Q: What does DFT-HSE06 give for ordered Al0.25In0.75O (space group Amm2, #38)?
A: The theoretical band gap is 2.27 eV.

Q: What does DFT-PBEsol give for TaVNbRu (space group P4mm)?
A: The elastic Debye temperature is 364.3 K.

Task: estimate the rVV10 result for ordered TiW0.5Mo0.5SSe3 (space group Pmm2, #25) (+2% biaxial strain in the (010) plane, other dimensions held).
Answer: density of states within about 0.4 eV of the Fermi level 0.608 states/eV per atom, energy relative to the unstrained cell 9.487 meV/atom and mean in-plane stress, positive in tension 3.407 GPa

Task: estimate the rVV10 result for Hf3 Se1 Te1 (space group Cmcm, #63).
Answer: volume 24.3 Å³ per atom